Simulation summary

Cs2GeClBr3 [Immm] by DFT-HSE06 (remark: doubtful) => R(589 nm) 16.73 %, k at 589 nm 0.009
NbPb2AlO6 [Amm2] by DFT-r2SCAN => reciprocal of the direction-averaged inverse hole effective mass 0.514 m₀
NiOsF6 [R-3] by DFT-PBEsol => N(E) within ~0.2 eV of EF 0.493 states/eV per atom, degree of spin polarisation around EF -99.92 %, maximum site-projected spin moment 1.607 μB
TaVS2Se2 [R3m], on the lattice of TaMoS2Se2 by rev-vdW-DF2 => magnetic moment per atom 0.13 μB per atom
PbRhSrBa [R3m] by DFT-r2SCAN => formation energy from the elements -0.39 eV per atom
InScLa2N [P4/mmm] by WC => calculated energy band gap 0.00 eV
HfTi3C4 [Cmmm] by AM05 => N(E) within ~0.2 eV of EF 0.154 states/eV per atom
SnAuSb [P3m1] by DFT-r2SCAN => density ρ 9.682 g/cm^3, mean nearest-neighbour (NN) spacing 2.784 Å, cell parameter a 4.131 Å, unit-cell parameter c 5.076 Å, smallest separation between any gold atom and another atom 2.775 Å
Ti3C [Pnma] by DFT-r2SCAN => bulk elastic modulus 163 GPa
GaPtMo [Cmmm] by DFT-HSE06 (remark: doubtful: it relaxed to a cell whose proportions differ from the given one's by over 8%) => formation energy from the elements -0.29 eV per atom
GaAlSr6O2 [I4/mmm] by BEEF-vdW => N(E) within ~0.4 eV of EF 0.692 states/eV per atom
Ba3Hf2O7 [I4/mmm] by SevenNet-l3i5 (machine-learned potential) => volume 16.2 A^3/atom
PbSnCa2AsP [P4mm], under biaxial strain of +1% in the (001) plane by DFT-r2SCAN => cell parameter a 4.297 Å, unit-cell parameter c 9.014 Å, density ρ 5.108 g/cm^3, mean nearest-neighbour (NN) spacing 2.676 Å, smallest first-neighbour distance of arsenic 2.643 Å, longest As–neighbour distance in the first coordination sphere 3.041 Å
ZrHf4S10 [C2/m] by B3PW91 => calculated energy band gap 2.15 eV
half-Heusler BiNiTb by LDA+U => magnetic moment per atom 2.00 μB per atom
Zn2WHf5 [I4/mmm] by HISS (remark: doubtful: the cell is unstable against strain in DFT) => GH 67.91 GPa, Young's modulus (Voigt–Reuss–Hill average) 174.4 GPa, elastic stiffness constant C11 219.5 GPa, elastic stiffness constant C12 74.93 GPa, elastic stiffness constant C13 113.5 GPa, elastic stiffness constant C33 169.0 GPa